First-principles data

[GGA-PBEsol] CaNiO3(11-20) (R-3c), 10.6 Å thick film: electron work function = 6.12 eV
[GGA-PBEsol] TaTi4C5 (I4/m), neutral vacancy on the C sublattice (VC) (next to 1 Ta and 5 Ti), vs. pure elements, 30 atoms/cell: ΔE_f = 0.61 eV
[vdW-DF-cx] Cu2Zn3(1 0 0) (Fdd2), 8.7 Å thick film: theoretical E_g = 0.00 eV
[HSE] CuInSn, film, in (101) orientation,, parent-cubic {111} orientation, thickness of about 11 Å, with replacement of the outermost indium by bismuth (remark: doubtful): density of states within about 0.2 eV of the Fermi energy = 0.366 states/eV per atom
[PET-OMAD-S (machine-learned potential)] Nb4InC2Se(11-20) (P-6m2), 8.1 Å thick film: surface formation energy = 2.13 J/m^2
[GGA-PBEsol] SrPt2CuGa(1 0 0) (I-4m2), 6.3 Å thick film: surface formation energy = 1.14 J/m^2
[GGA-PBEsol] thiospinel NiCo2S4, neutral vacancy on the Ni sublattice (VNi), vs. pure elements, 28 atoms/cell: ΔE_f = 1.81 eV
[r²SCAN] Mg3TiRh4 (P4/mmm), Cu substituting for Rh, 1 in 16: density of states within about 0.4 eV of the Fermi energy = 0.331 states/eV per atom
[GGA-PBEsol] LaPdGaN (P4/nmm), neutral antisite Ga on the Pd sublattice (GaPd), 32 atoms per supercell: density of states within about 0.4 eV of the Fermi energy = 0.333 states/eV per atom
[HSE] WTe2, substitutional Bi impurity at the Te site (BiTe) in a sheet, 1 of 24 replaced: electron work function = 4.85 eV
[GGA-PBEsol] Fe2AgS3, (001) film, about 11 Å thick, with Se for the outermost S (remark: doubtful): mean nearest-neighbour distance = 2.190 Å, distance between the outermost atomic planes = 9.704 Å, shortest interatomic distance between a substituted site and the remainder of the film = 2.303 Å
[GGA-PBEsol] CsK11Ga12H12 (C2/m), closely spaced dopants: E_int of the pair (< 0 for attraction) = -0.017 eV
[MS1] V3Mo4 (R-3), Fe substituting for Mo (next to 2 Mo and 6 V), 1 in 16 (remark: doubtful: it includes the strain energy of another functional's geometry): substitution energy = 0.31 eV
[GGA-PBEsol] CoPt3Cu3(11-20) (R3m), 4.0 Å thick film: magnetic moment = 0.41 Bohr magnetons per atom
[GGA-PBEsol] Sr2CdAs2(1 0 0) (Cmc21), 4.4 Å thick film: surface formation energy = 0.82 J/m^2
[vdW-DF2] Ta2NbIn2S6 (C2), neutral antisite Ta on the In sublattice (TaIn), 33 atoms per supercell: density of states within about 0.4 eV of the Fermi energy = 0.391 states/eV per atom